Calculated properties

formula & system & theory & remark & Fermi level position above the conduction band edge of the undoped host in the rigid-band approximation (RBA) at the same electron count [eV] & density of states at the Fermi energy for a rigid-band model of the pristine host with equal electron density [per eV per cm³] \\
\hline
InGaZnO4 (R3m) with Nb on 11.1% of the Ga sites (1.4×10²¹ cm⁻³) & crystal with Ga and Zn in separate layers, periodic array of neutral dopants, at the undoped r2SCAN lattice, site symmetry m, no spin-orbit coupling & HSE06 on r²SCAN geometries & not checked against measurements; another form is close in energy, and other methods may prefer it & 1.329 & 2e+21 \\
Mo-doped ZnO (P63mc, 2.78% of Zn sites substituted, 1.2×10²¹ cm⁻³) & periodically repeated neutral impurity with 3m point symmetry, at the pure host's r2SCAN lattice constants, SOC not included & HSE06 on r²SCAN geometries & not checked against measurements & 1.663 & 2.9e+21 \\